Simulation summary

- fluorinated anatase TiO2(101), with 5.2 terminal F and 5.2 bridging F per nm², etch step *TiF2 + HF(g) → *TiF2-F + H (on 1 F) (HF splitting its H-F bond), A$_{cell}$ = 1.16 nm²: r2SCAN+rVV10 (remark: not checked against measurements) activation barrier (from the adsorbed state) 0.71 eV, transition-state energy (relative to the separated reactants) 0.45 eV
- amorphous Si3N4 with 4.3 NH2 and 4.3 NH per nm², reaction N-H* + SiH3(NSi2H6) → N-SiH2(NSi2H6)* + H2, 1.16 nm² cell: optB88-vdW//r2SCAN+rVV10 (remark: r2SCAN+rVV10 missed its lab check on barriers; a lower path may exist; an unconfirmed saddle; its edge-sharing tetrahedra may be unusually reactive; one patch of a glass that a learned potential made; the slab has a lower form) activation barrier (from the adsorbed state) 1.08 eV, transition-state energy (relative to the separated reactants) 0.27 eV